Computed values

TiOBr (titanium(III) oxybromide) (No. 59); HSEsol (remark: in its own antiferromagnetic order); total magnetic moment per atom: 0.0 μB/atom